First-principles data

Task: estimate the r2SCAN+D3(BJ) result for H12CuSiN2O6 (P-1).
Answer: net spin moment 0.05 μB per atom

Q: What does revPBE give for a 2D sheet of GeCrTe3?
A: The net spin moment is 0.60 μB per atom.